Calculated properties

When C14H10N4S2 (space group P21/c, #14) is calculated with r2SCAN+rVV10, the energy separation ΔE to the next valence band is 0.00 eV.
We ran r2SCAN+rVV10 on K4SiSe4 (space group P42/nmc, #137) and found that its volume is 31.3 Å^3/atom.
When Na4LiNi5O10 (space group C2/m) is calculated with r2SCAN+U shifted to the HSE06 gap, the refractive index n at 26° from [100] (λ = 589 nm) is 2.12, the index of refraction at 589 nm for light polarized 20° from the c-axis is 2.49 and the refractive index n along [010] at λ = 589 nm is 2.74.
We ran r²SCAN on CaNi2Cu (space group R-3m, #166) and found that its reflectivity (450 nm) is 52 %, its reflectivity (550 nm) is 57 %, its reflectivity (633 nm) is 59 % and its reflectivity (650 nm) is 60 %.
We ran HSE on C10H10F2O4S2 (space group P-1, #2) and found that its theoretical band gap E_g is 4.98 eV.
We ran r²SCAN on MnCuZn2 (space group Fm-3m, #225) and found that its volume is 13.2 Å^3/atom.
When ScZr2Ag (space group Pmma, #51) is calculated with r²SCAN, the CIELAB lightness L* is 82, the a* (CIELAB colour) is -2, the CIELAB b* is 4 and the C*_ab is 5.
When NbTeSe (space group R3m) is calculated with r2SCAN+rVV10, the total magnetic moment per atom is 0.28 μB/atom.
We ran r²SCAN on Cu4MnS4 (space group I-42m, #121) and found that its spontaneous magnetization is 0.23 T and its P(E_F) is 100 %.
We ran r²SCAN on the 119Sn Mössbauer spectrum of Nb4SnC2Bi (space group P-6m2, #187) and found that its Sn Mössbauer isomer shift with respect to CaSnO3 or SnO2 is 1.98 mm/s, its ΔE_Q(Sn) is 2.17 mm/s, its V_zz(Sn) is -26.2 ×10²¹ V/m² and its EFG asymmetry parameter η at the Sn site is 0.00.
We ran r²SCAN on Hf4Ni3Rh (space group Pmm2, #25) and found that its maximum ρλ over the transport axes is 15.5 ×10⁻¹⁶ Ω m².
When BaAgInTe3 (space group P21/m) is calculated with r2SCAN+rVV10, the theoretical band gap E_g is 0.55 eV.
We ran r²SCAN on NaZnAsO4 (space group P63) and found that its electron occupation of the 3d subshell per zinc atom is 9.9, its centre of gravity of the occupied Zn 3d states with respect to the top of the valence band is -3.79 eV, its electron occupation of the 4s subshell per arsenic atom is 0.5, its centre of gravity of the occupied As 4s states with respect to the top of the valence band is -8.22 eV, its electron occupation of the 4p subshell per arsenic atom is 1.2 and its centre of gravity of the occupied As 4p states with respect to the top of the valence band is -4.41 eV.
When Na3Mg(CO3)(PO4) (space group P21/m, #11) is calculated with r²SCAN, the second-order elastic constant C46 is 0.3 GPa.
When Ba2PdP (space group P21/m) is calculated with r2SCAN+rVV10, the ε_1 at 633 nm is 7.1 and the imaginary part of the relative permittivity at 633 nm is 12.
We ran r²SCAN on Zr2AuAl (space group I4/mmm, #139) and found that its Zr 4d partial density of states at the Fermi level per eV per Zr atom is 1.37, its Au 5d partial density of states at the Fermi level per eV per Au atom is 0.17 and its Al 3p partial density of states at the Fermi level per eV per Al atom is 0.32.
We ran r2SCAN + SOC on Ba2Sr(PO4)2 (space group R-3m, #166) and found that its spin-orbit-induced spin splitting in the valence band is 0.00 meV, its spin-splitting parameter α of the valence band is 0.00 eV Å, its conduction-band spin splitting is 0.00 meV and its spin-splitting parameter α of the conduction band is 0.00 eV Å.
We ran r²SCAN on Hf2Ni2Ga (space group P4/mbm, #127) and found that its mean Bader effective charge Q_B of Hf is 1.56 e, its mean Bader effective charge Q_B of Ni is -1.29 e and its mean Bader effective charge Q_B of Ga is -0.54 e.
We ran r²SCAN on PdAgAu4 (space group C2/m, #12) and found that its density of states at the Fermi energy is 0.26 per eV per atom.
When Sr2Ag4Zn5 (space group Fmmm, #69) is calculated with r²SCAN, the mean Sr Bader volume is 19.8 Å3, the mean Ag Bader volume is 23.4 Å3 and the mean Zn Bader volume is 19.2 Å3.
We ran r2SCAN+U on Ni2(SO4)3 (space group R-3, #148) and found that its relative change in magnetic moment per unit volumetric strain, (dM/M)/(dV/V) is 1.57 and its bulk modulus is 41.2 GPa.
We ran r2SCAN+rVV10 on LaCoSn2Bi (space group P4/mmm) and found that its mean La Bader volume is 22.4 Å3, its mean Co Bader volume is 14.5 Å3, its mean Sn Bader volume is 25.7 Å3 and its mean Bi Bader volume is 37.4 Å3.
We ran r2SCAN + SOC on C12H16S2 (space group Pc) and found that its spin-orbit-induced spin splitting in the valence band is 0.00 meV and its conduction-band spin splitting is 1 meV.
We ran r²SCAN on NaCuZrS3 (space group Cmcm) and found that its hole effective mass along the a axis is 0.30 m0 and its hole effective mass along [001] is 0.98 m0.